{"formula": "tetragonal Cs2CdPdCl6 (cesium cadmium palladium chloride)", "sg": "I4/mmm, tetragonal", "xc": "r2SCAN+rVV10", "average net Bader charge per Cs atom [e]": 0.88, "average net Bader charge per Cd atom [e]": 1.19, "average net Bader charge per Pd atom [e]": 0.73, "average net Bader charge per Cl atom [e]": -0.61}
{"formula": "trigonal Rb2Pb2Ti2O7 (rubidium lead titanium oxide)", "sg": "P-3m1, trigonal", "xc": "r2SCAN", "average net Bader charge per Rb atom [e]": 0.87, "average net Bader charge per Pb atom [e]": 1.24, "average net Bader charge per Ti atom [e]": 2.22, "average net Bader charge per O atom [e]": -1.24}
{"formula": "monoclinic Ca2Pd3Al9 intermetallic", "sg": "C2/c, monoclinic", "xc": "r2SCAN", "average net Bader charge per Ca atom [e]": 1.27, "average net Bader charge per Pd atom [e]": -3.49, "average net Bader charge per Al atom [e]": 0.88}
{"formula": "monoclinic Sc4ZnGa intermetallic", "sg": "C2/m, monoclinic", "xc": "r2SCAN", "average net Bader charge per Zn atom [e]": -1.66, "average net Bader charge per Ga atom [e]": -1.85}
{"formula": "tetragonal ordered W2.5Mo0.5Cr2", "sg": "P4/mmm, tetragonal", "xc": "r2SCAN", "average net Bader charge per W atom [e]": -0.20, "average net Bader charge per Mo atom [e]": 0.02, "average net Bader charge per Cr atom [e]": 0.25}
{"formula": "monoclinic Ba2CrO4 (barium chromium oxide)", "sg": "P2_1/m, monoclinic", "xc": "r2SCAN+U", "average net Bader charge per Ba atom [e]": 1.57, "average net Bader charge per Cr atom [e]": 1.90, "average net Bader charge per O atom [e]": -1.26}
{"formula": "tetragonal ordered CuGa0.5Al0.5S2", "sg": "I-4, tetragonal", "xc": "r2SCAN", "average net Bader charge per Cu atom [e]": 0.53, "average net Bader charge per Ga atom [e]": 1.31, "average net Bader charge per Al atom [e]": 2.33, "average net Bader charge per S atom [e]": -1.17}
{"formula": "skutterudite TbRu4P12", "xc": "r2SCAN", "average net Bader charge per Tb atom [e]": 1.82, "average net Bader charge per Ru atom [e]": 0.05, "average net Bader charge per P atom [e]": -0.17}
{"formula": "Y3Ni2Ge7", "sg": "Cmmm", "xc": "r2SCAN", "average net Bader charge per Y atom [e]": 1.66, "average net Bader charge per Ni atom [e]": -0.52, "average net Bader charge per Ge atom [e]": -0.56}
{"formula": "monoclinic Ag3In(AsO4)2", "sg": "C2/m, monoclinic", "xc": "r2SCAN", "average net Bader charge per Ag atom [e]": 0.71, "average net Bader charge per In atom [e]": 2.08, "average net Bader charge per As atom [e]": 2.80, "average net Bader charge per O atom [e]": -1.22}
{"formula": "cubic PtCuAgIn intermetallic", "sg": "F-43m, cubic", "xc": "r2SCAN", "average net Bader charge per Pt atom [e]": -0.95, "average net Bader charge per Cu atom [e]": 0.23, "average net Bader charge per Ag atom [e]": -0.07, "average net Bader charge per In atom [e]": 0.79}
{"formula": "tetragonal Ca2Rh5ZnSi2 (calcium rhodium zinc silicide)", "sg": "P4/mbm, tetragonal", "xc": "r2SCAN", "average net Bader charge per Ca atom [e]": 1.34, "average net Bader charge per Rh atom [e]": -0.92, "average net Bader charge per Zn atom [e]": 0.26, "average net Bader charge per Si atom [e]": 0.82}
{"formula": "rhombohedral Ba2La2MnW2O12", "sg": "R-3m, rhombohedral", "xc": "r2SCAN+U", "average net Bader charge per Ba atom [e]": 1.63, "average net Bader charge per La atom [e]": 2.21, "average net Bader charge per Mn atom [e]": 1.57, "average net Bader charge per W atom [e]": 3.15, "average net Bader charge per O atom [e]": -1.29}
{"formula": "rhombohedral SrFe3Cl12 (strontium iron chloride)", "sg": "R3c, rhombohedral", "xc": "r2SCAN+U+rVV10", "average net Bader charge per Sr atom [e]": 1.64, "average net Bader charge per Fe atom [e]": 1.60, "average net Bader charge per Cl atom [e]": -0.54}
{"formula": "monoclinic KRhF4 (potassium rhodium fluoride)", "sg": "C2/c, monoclinic", "xc": "r2SCAN", "average net Bader charge per K atom [e]": 0.91, "average net Bader charge per Rh atom [e]": 1.69, "average net Bader charge per F atom [e]": -0.65}
{"formula": "hexagonal ordered Ba0.5Sr0.5Pd2Ge", "sg": "P-6m2, hexagonal", "xc": "r2SCAN", "average net Bader charge per Ba atom [e]": 1.28, "average net Bader charge per Sr atom [e]": 1.42, "average net Bader charge per Pd atom [e]": -0.63, "average net Bader charge per Ge atom [e]": -0.09}
{"formula": "triclinic Ca10Al3Ti4Ta3Si10O50", "sg": "P-1, triclinic", "xc": "r2SCAN", "average net Bader charge per Ca atom [e]": 1.64, "average net Bader charge per Al atom [e]": 2.61, "average net Bader charge per Ti atom [e]": 2.40, "average net Bader charge per Ta atom [e]": 3.08, "average net Bader charge per Si atom [e]": 3.31, "average net Bader charge per O atom [e]": -1.52}
{"formula": "triclinic C4H12O10Sr", "sg": "P-1, triclinic", "xc": "r2SCAN+rVV10", "average net Bader charge per Sr atom [e]": 1.71, "average net Bader charge per H atom [e]": 0.54, "average net Bader charge per C atom [e]": 1.13, "average net Bader charge per O atom [e]": -1.27}
{"formula": "LuNiGa2", "sg": "Cmcm", "xc": "r2SCAN", "average net Bader charge per Lu atom [e]": 1.58, "average net Bader charge per Ni atom [e]": -0.88, "average net Bader charge per Ga atom [e]": -0.35}
{"formula": "hexagonal SrCuAu intermetallic", "sg": "P-6m2, hexagonal", "xc": "r2SCAN", "average net Bader charge per Sr atom [e]": 1.41, "average net Bader charge per Cu atom [e]": -0.30, "average net Bader charge per Au atom [e]": -1.11}
{"formula": "Sc6MgAl2", "sg": "P42/mnm", "xc": "r2SCAN", "average net Bader charge per Sc atom [e]": 0.87, "average net Bader charge per Mg atom [e]": -0.03, "average net Bader charge per Al atom [e]": -2.43}
{"formula": "NaMn2Mo2O10H3", "sg": "C2/m", "xc": "r2SCAN+U", "average net Bader charge per Na atom [e]": 0.91, "average net Bader charge per Mn atom [e]": 1.60, "average net Bader charge per Mo atom [e]": 2.74, "average net Bader charge per O atom [e]": -1.15, "average net Bader charge per H atom [e]": 0.64}
{"formula": "triclinic LiTlCuBr4 (lithium thallium copper bromide)", "sg": "P-1, triclinic", "xc": "r2SCAN+U+rVV10", "average net Bader charge per Li atom [e]": 0.91, "average net Bader charge per Tl atom [e]": 0.73, "average net Bader charge per Cu atom [e]": 0.75, "average net Bader charge per Br atom [e]": -0.60}
{"formula": "Cs2LiF3", "sg": "C2/m", "xc": "r2SCAN", "average net Bader charge per Cs atom [e]": 0.90, "average net Bader charge per Li atom [e]": 0.90, "average net Bader charge per F atom [e]": -0.90}